Relaxed structures from a DFT study of Al on In's site near the interface of amorphous Al2O3 on amorphous In3GaZn2O8

They can include metastable forms and reference structures, such as a clean host or a free molecule. Learned potentials proposed many of the starting structures, and made any amorphous part.

A periodic cell (Al105Ga20In59O316Zn40, charge +1, net moment 1 μB), relaxed in HSE06:
540
Lattice="11 11 0 -11 11 0 0 0 26.1985" pbc="T T T"
O -3.479 9.474 0.242
O 7.538 9.466 0.246
O 0.318 10.06 0.204
O 0.33 21.063 0.204
In -2.759 3.529 0.38
In -2.75 14.524 0.396
O -5.474 7.18 0.609
O 5.532 7.179 0.624
In 2.573 3.755 0.672
In 2.581 14.753 0.652
Zn -4.072 11.234 0.826
Zn 6.925 11.231 0.788
Zn 3.589 11.343 0.766
Zn -7.403 11.352 0.781
O -1.779 5.18 1.025
Ga -5.272 5.295 1.037
O -1.746 16.162 1.034
In 3.457 7.466 1.086
O 1.3 7.707 1.135
In -1.632 9.098 1.065
O 5.977 14.199 1.131
Ga -5.262 16.296 1.062
In 3.467 18.474 1.111
O 1.32 18.719 1.144
In -1.612 20.103 1.073
O -5.012 14.201 1.158
O 3.865 5.223 1.429
In 0.081 6.008 1.412
O 3.858 16.226 1.42
In 0.111 17.017 1.409
Zn 0.049 2.395 1.619
Zn 0.06 13.435 1.613
O -1.826 2.262 1.693
O 3.256 9.679 1.74
O -1.812 13.271 1.728
O -7.73 9.682 1.761
Zn 1.322 9.702 1.948
O -7.7 13.042 1.942
O 3.286 13.039 1.917
Zn -9.672 9.732 1.953
O 1.036 3.961 2.282
O 1.054 14.987 2.281
O -1.586 7.506 2.394
O 5.857 11.136 2.412
O -1.509 18.49 2.389
O -2.173 10.527 2.548
O -5.143 11.163 2.455
O 8.868 10.503 2.575
O -10.138 11.784 2.592
O 0.863 11.806 2.568
Zn -2.562 5.735 2.72
Zn -2.513 16.738 2.725
O -4.502 5.657 2.756
In 5.351 13.125 2.763
In -5.653 13.164 2.808
O -4.452 16.675 2.763
O 3.877 7.28 3.142
O -7.066 7.264 3.172
Zn 4.088 5.215 3.439
Ga -0.69 11.106 3.45
Zn 4.12 16.144 3.418
Zn -2.138 2.716 3.519
Ga 10.314 11.077 3.543
Ga -8.664 12.54 3.493
Ga 2.344 12.544 3.486
Zn -2.136 13.73 3.55
O 0.522 6.498 3.597
O 0.206 9.447 3.613
In 4.237 9.443 3.577
In -6.755 9.457 3.599
O 0.598 17.505 3.618
O 0.261 20.439 3.646
O 7.155 12.961 3.946
O -1.589 4.5 4.016
O -3.852 13.001 3.992
O -1.554 15.504 4.049
Ga -0.843 7.736 4.094
In -3.767 10.713 4.149
In 7.251 10.715 4.134
Ga -0.766 18.74 4.093
O -4.885 8.945 4.22
O 6.126 8.952 4.174
O 4.709 14.473 4.187
O -6.263 14.567 4.215
In 0.618 4.427 4.318
Zn 2.263 7.113 4.267
O -7.469 11.364 4.313
O 3.529 11.354 4.285
In 0.658 15.448 4.319
Zn 2.344 18.092 4.324
O -0.947 1.52 4.602
In -4.633 6.9 4.57
In 6.438 6.928 4.551
O -0.965 12.471 4.606
O 2.611 5.281 4.834
O 1.78 2.587 4.905
O 1.747 13.571 4.906
O 2.683 16.253 4.853
O -2.516 7.126 4.98
O -2.445 18.155 4.968
O 2.842 8.732 5.191
O -8.054 8.703 5.254
Zn 1.088 9.512 5.389
Zn 1.192 20.496 5.4
O 8.866 10.216 5.53
O -2.212 10.149 5.565
In 6.293 13.866 5.618
In -4.685 13.962 5.65
O -4.194 4.985 5.679
O -4.128 16.065 5.781
O -0.232 8.101 5.88
O -0.154 19.103 5.894
In -2.084 4.983 6.042
O -4.628 11.506 6.028
Zn 4.329 11.486 6.043
O 6.344 11.495 5.991
O 5.006 6.939 6.081
Zn -6.652 11.55 6.059
In -2.017 16.013 6.073
In 3.127 3.903 6.207
In 3.098 14.856 6.24
O 0.059 4.859 6.29
O -5.835 6.965 6.306
O 0.133 15.877 6.307
In -1.862 12.014 6.432
In 9.178 12.08 6.47
Zn 1.085 12.611 6.545
Zn 1.187 1.614 6.559
O -6.46 13.427 6.634
O 4.5 13.369 6.627
O -2.896 2.953 6.747
In -2.205 8.379 6.791
O -2.891 13.962 6.77
In -2.105 19.433 6.763
O -9.843 10.676 6.873
O 1.048 10.674 6.888
In 3.788 8.232 7.049
Zn 0.318 6.581 7.053
In -7.101 8.299 7.148
Zn 0.384 17.6 7.09
Zn -5.173 5.459 7.315
Zn -5.23 16.662 7.294
O -0.386 2.036 7.528
O -0.5 13.089 7.524
O -1.71 6.427 7.63
O 4.314 10.225 7.576
O -6.687 10.34 7.629
O -1.645 17.445 7.649
O 2.153 2.858 7.77
O 7.169 8.741 7.813
O 2.101 13.783 7.781
O 1.712 7.767 7.864
O 1.779 18.808 7.892
O -3.845 8.744 7.998
In 6.455 10.731 7.988
In -4.562 10.764 8.018
O 4.178 4.763 8.08
O 4.146 15.681 8.091
Ga 0.901 9.472 8.242
Ga 0.934 20.514 8.248
O -2.578 11.45 8.384
O 8.372 11.552 8.37
In 4.009 13.487 8.708
In -6.924 13.655 8.716
In -2.953 13.525 8.831
In 7.789 13.758 8.845
O -0.812 20.203 8.839
O -4.207 4.792 8.924
O -0.824 9.167 8.884
O 5.966 12.675 8.946
O -4.931 12.838 8.94
In 0.394 3.08 9.103
O 4.296 7.861 9.118
In 0.372 14.033 9.118
O -4.431 16.825 9.069
Zn -2.408 5.592 9.241
Zn -2.4 16.647 9.249
O -6.647 8.085 9.253
In 6.549 7.942 9.646
O -1.564 3.858 9.695
O -1.644 14.896 9.688
O 1.854 9.629 9.834
O -9.151 9.753 9.838
In 4.007 9.984 9.802
Zn 2.291 18.55 9.822
Zn 2.234 7.557 9.858
In -4.457 8.175 9.911
In -7.035 10.171 9.876
O 3.375 11.95 9.947
O -7.628 12.186 10.036
In 4.8 16.2 10.045
In 4.658 5.468 10.08
O 6.087 9.969 10.122
In 9.326 11.105 10.14
O -4.926 10.221 10.165
In -1.624 10.994 10.189
O -0.059 12.284 10.282
O -0.106 1.389 10.358
O 1.846 3.878 10.378
O -2.519 7.187 10.421
Ga -0.864 8.017 10.38
O 1.774 14.818 10.401
Ga -0.863 19.104 10.383
O -2.493 18.226 10.458
O 0.522 6.889 10.643
Zn 1.618 11.468 10.619
O 0.533 17.98 10.649
Zn -9.438 11.535 10.667
O 4.566 14.249 10.723
O -6.342 14.457 10.693
O -2.936 12.608 10.887
Zn 5.951 12.666 10.93
O 7.98 12.672 10.866
Zn -4.999 12.759 10.916
O 3.195 17.328 11.045
O -5.015 6.509 11.129
O 3.23 6.56 11.269
O 5.829 6.832 11.489
Ga -7.975 13.869 11.531
O -1.134 20.581 11.54
O -1.136 9.471 11.571
Ga 2.939 13.897 11.602
In -1.751 2.958 11.844
In 1.418 5.369 11.902
In 1.368 16.392 11.852
O 3.764 9.346 11.996
O -7.275 9.569 12.021
In -1.827 13.939 11.973
Zn -3.155 6.386 12.156
Zn -3.186 17.444 12.165
In -6.53 7.504 12.274
O -8.874 12.421 12.304
O 2.128 12.384 12.282
O -0.144 4 12.43
Al 4.354 7.582 12.36
O -0.178 14.983 12.419
O -3.047 4.522 12.595
O -3.075 15.577 12.601
O -4.773 8.579 12.671
O 5.376 12.167 12.679
O -5.605 12.279 12.658
O 2.921 4.171 12.835
Zn 5.456 10.29 12.811
Zn -5.473 10.377 12.767
O 2.859 15.204 12.868
O 5.924 8.383 12.967
O -0.954 1.427 13.319
Ga -1.093 8.943 13.344
O -0.945 12.383 13.315
Ga -1.087 20.046 13.318
O -2.375 18.702 13.448
O -2.335 7.568 13.531
Ga 0.872 1.478 13.604
In 2.451 9.362 13.637
Ga 0.877 12.438 13.597
In -8.54 9.451 13.66
O 0.614 8.349 13.767
O 0.601 19.415 13.753
O 3.536 7.469 13.925
O 0.855 5.673 14.022
O 0.815 16.709 13.973
O 3.408 18.529 13.996
Al -0.041 15.216 14.147
Al -0.058 4.209 14.159
Ga 5.897 13.041 14.187
Ga -5.082 13.066 14.208
O 5.669 14.873 14.205
Al -3.476 4.201 14.275
Zn 3.913 4.589 14.315
O -5.288 14.907 14.281
Al -3.463 15.241 14.292
O -3.256 13.425 14.395
Zn 3.855 15.5 14.386
O 1.407 10.934 14.518
O 7.697 13.402 14.459
In -3.912 8.514 14.582
O 6.32 10.366 14.649
O -9.632 10.977 14.556
In 7.156 8.45 14.7
O -4.661 10.467 14.664
O 0.945 13.884 14.734
O 0.943 2.901 14.758
O -1.572 9.935 14.841
O 9.414 9.957 14.863
Al 0.718 18.107 14.946
O -1.577 4.488 15.02
Al 0.707 7.067 14.991
O -1.563 15.491 15.015
In -1.849 12.08 15.213
In 9.161 12.108 15.219
O -3.743 5.68 15.351
O -3.697 16.73 15.374
O 3.069 9.333 15.674
O -7.952 9.371 15.724
Al 3.664 7.6 15.816
O 4.071 5.756 15.915
Al -2.056 5.952 15.948
O -0.823 7.245 15.892
Al -7.376 7.627 15.852
O -5.391 7.677 15.938
O 5.234 12.544 15.892
O -5.736 12.586 15.919
O 4.042 16.769 15.918
O -0.831 18.265 15.851
O 5.628 7.663 15.991
Al -2.006 16.935 15.983
O 1.946 6.862 16.182
Al 1.847 10.504 16.243
O 1.903 17.862 16.193
O 3.006 3.524 16.317
Al -1.252 8.961 16.325
Al -9.178 10.532 16.267
Al 6.133 11.037 16.266
Al -4.858 11.066 16.287
O 3.011 14.525 16.283
Al -1.237 19.977 16.337
Al 5.784 5.843 16.426
Al -5.239 5.851 16.401
Al 1.235 2.656 16.521
Al 1.228 13.642 16.504
O -2.947 8.491 16.612
O -0.614 2.072 16.692
Al 2.386 5.182 16.705
O 8.077 8.503 16.682
O -0.613 13.064 16.68
Al 2.368 16.188 16.705
O -3.178 11.42 16.777
O 7.8 11.415 16.76
O 0.299 9.709 16.911
O -8.95 12.144 16.887
O 2.052 12.13 16.853
Al 4.542 13.852 16.938
O 0.293 20.723 16.939
O 0.639 4.327 17.049
Al -6.459 13.872 16.958
O 0.641 15.316 17.028
O -5.249 15.176 17.238
O 5.734 15.168 17.209
Al -1.224 3.582 17.409
O 5.492 9.843 17.395
O -5.515 9.851 17.385
Al -1.215 14.564 17.421
O -2.125 5.155 17.527
Al -4.479 8.278 17.486
Al 6.525 8.27 17.534
O -2.1 16.145 17.551
O -2.95 13.885 17.849
O 8.037 13.883 17.835
O 3.851 7.748 17.869
O -7.165 7.756 17.859
O -4.394 6.411 17.958
O -4.366 17.402 17.989
Al -3.744 4.45 18.112
Al -3.729 15.453 18.142
O -8.415 10.268 18.22
O 2.593 10.254 18.177
Al -6.923 9.41 18.341
Al 4.083 9.399 18.349
Al -3.089 12.226 18.346
Al 7.902 12.223 18.332
O 4.209 13.019 18.432
O 2.535 5.317 18.456
O -6.791 13.031 18.451
O 2.531 16.313 18.453
Al 0.832 9.626 18.652
Al -8.46 12.145 18.714
Al 2.541 12.13 18.692
Al 0.834 20.634 18.68
O 1.42 2.586 18.805
O 1.428 13.578 18.778
Al 2.702 6.973 18.956
Al 2.696 17.972 18.955
Al 1.09 4.387 19.083
Al 1.096 15.379 19.093
O -0.809 3.506 19.193
O 1.318 8.012 19.156
O -4.206 8.554 19.24
O -0.857 9.107 19.248
O -4.536 11.619 19.165
O 6.463 11.613 19.167
O -0.788 14.499 19.201
O 1.316 19.012 19.164
O 6.791 8.546 19.276
O -1.666 11.886 19.349
O 9.322 11.888 19.345
O -0.855 20.108 19.271
O 0.021 5.77 19.445
Al -0.122 1.863 19.538
O 0.797 11.212 19.542
Al -0.106 12.851 19.53
O 0.029 16.767 19.452
O -10.223 11.221 19.565
Al -3.81 6.823 19.687
Al -3.8 17.816 19.719
O -3.522 4.77 19.863
Al -0.351 7.455 19.901
O -3.507 15.762 19.89
Al -0.347 18.455 19.912
Al -1.585 5.062 19.953
O -2.096 6.832 20.02
Al -5.933 12.567 19.97
Al 5.068 12.564 19.958
Al -1.573 16.058 19.965
O -2.086 17.827 20.037
O -6.492 9.389 20.134
O 4.508 9.388 20.139
Al -4.644 10.014 20.287
Al 6.357 10.019 20.299
Al -1.536 10.359 20.251
Al 9.467 10.37 20.26
O -7.66 11.911 20.401
O 3.343 11.9 20.38
O 3.416 6.799 20.555
O 3.413 17.8 20.552
O 1.817 4.335 20.905
O -5.09 6.42 20.873
O 5.913 6.414 20.893
O 1.822 15.325 20.901
O -5.112 13.866 20.975
O 5.89 13.866 20.96
O -3.045 10.23 21.055
O 7.956 10.232 21.064
O 0.427 1.92 21.276
Al -6.197 7.796 21.296
Al 4.804 7.795 21.3
O 0.442 12.909 21.263
Al -4.893 15.662 21.346
Al 6.11 15.666 21.323
O -5.447 11.399 21.383
O 5.549 11.402 21.383
O 2.068 9.842 21.549
Al -7.225 10.514 21.478
Al 3.777 10.515 21.473
Al -10.066 11.208 21.468
Al 0.941 11.197 21.454
O -1.188 4.658 21.629
O 0.13 7.451 21.615
O -8.939 9.848 21.552
O -1.182 15.653 21.641
Al 2.919 16.518 21.647
O 0.131 18.449 21.625
Al 2.918 5.52 21.652
O -0.602 10.415 21.722
O 10.392 10.423 21.738
O -4.861 8.827 21.955
O 6.136 8.83 21.966
Al 1.347 3.119 22.092
Al 1.349 14.112 22.089
O 4.332 4.598 22.23
O 4.334 15.594 22.214
Al -4.521 12.712 22.309
Al 6.484 12.715 22.298
Al 1.674 8.17 22.39
Al 1.675 19.174 22.391
Al 0.078 5.777 22.518
Al 0.084 16.776 22.529
O -7.405 8.286 22.582
O 3.596 8.275 22.587
Al -3.475 9.606 22.646
Al 7.529 9.602 22.652
O -2.861 13.314 22.699
O 8.142 13.315 22.692
O -3.848 4.872 22.831
O 1.851 6.321 22.805
O -3.846 15.87 22.849
O 1.858 17.319 22.803
Al -2.202 4.125 22.982
O -8.27 13.435 23.023
O 2.733 13.423 23.009
Al -2.204 15.118 22.989
O 0.605 4.065 23.335
O -7.041 10.94 23.289
O 3.954 10.93 23.283
O 0.613 15.058 23.334
Al -0.581 10.012 23.42
O -10.008 11.429 23.436
O 0.984 11.423 23.425
Al -0.584 21.004 23.43
O -2.058 8.921 23.458
Al -6.888 14.415 23.533
Al 4.113 14.409 23.514
O -2.057 19.911 23.466
O -3.997 11.106 23.563
O 7.003 11.101 23.561
O -1.23 5.908 23.749
O -5.445 13.399 23.699
O 5.555 13.398 23.683
O -1.217 16.903 23.764
O 0.706 8.815 23.855
Al -8.376 11.871 23.881
Al 2.617 11.862 23.873
O 0.713 19.817 23.86
O 4.968 6.447 24.108
O -6.034 6.453 24.083
Al -4.49 5.777 24.233
Al -6.901 7.917 24.213
Al 4.101 7.913 24.216
Al -5.616 10.819 24.345
Al 5.383 10.811 24.333
Al -2.492 12.51 24.259
Al 8.515 12.513 24.252
Al -4.487 16.771 24.253
Al -1.801 7.399 24.401
Al -1.794 18.394 24.416
O -1.679 3.37 24.601
O -1.199 11.328 24.556
O 9.802 11.326 24.558
O -1.68 14.371 24.607
O -3.494 7.136 24.828
O -5.66 9.114 24.805
O 5.343 9.109 24.814
O -3.486 18.127 24.845
Al 0.059 3.822 24.968
Al 0.056 14.829 24.966
Al 0.508 0.593 25.35
O 2.772 8.051 25.347
O -7.015 14.389 25.317
O 3.985 14.392 25.297
Al 0.5 11.594 25.353
O 2.781 19.054 25.355
O 2.317 11.606 25.546
O -4.429 4.638 25.585
Al 0.968 8.407 25.618
O -8.672 11.608 25.555
O 7.432 12.797 25.64
Al -5.337 13.585 25.607
Al 5.658 13.579 25.585
O -4.425 15.63 25.604
Al 0.983 19.412 25.623
O -3.562 12.797 25.658
O -0.79 7.782 25.785
Al -4.505 8.222 25.811
Al 6.501 8.218 25.822
O -5.831 11.764 25.838
O 5.159 11.763 25.818
O -0.775 18.782 25.792
O 0.427 2.306 25.856
O 0.421 13.31 25.855
O 0.998 4.917 25.985
O 1.007 15.918 25.977
